Simulation summary

| Formula | Space group | Method | Formation energy [eV per atom] |
|---|---|---|---|
| orthorhombic Al4CoIrNi2 | Pmmm, no. 47 | SevenNet-l3i5 (machine-learned potential) | -0.73 |